{"formula": "m-hafnium dioxide", "case": "Cr at the Hf position (CrHf), overall spin moment 3 μB when the defect charge is -1, 4 μB when it is -2", "xc": "r2SCAN + one-dimensional multiphonon theory with HSE06 coupling", "remark": "one vibration describes it poorly; the host also self-traps holes; from an extrapolated curve; other routes probably dominate; such values missed their lab check badly, and real capture can be far faster", "direct multiphonon capture cross-section at 300 K (hole capture at charge -2) [cm²]": 2.4e-23}